First-principles data

| Compound | Method | Remark | Segregation energy from the same defect in bulk NiAl (negative if bound) [eV] |
|---|---|---|---|
| diffusion of the pair of substitutional Ru and a vacancy on Ni sites along the Σ3 (112)[1-10] symmetric tilt grain boundary in CsCl-type NiAl | DFT (PBEsol) | not checked against measurements; may depend on the cell's width | -0.04 |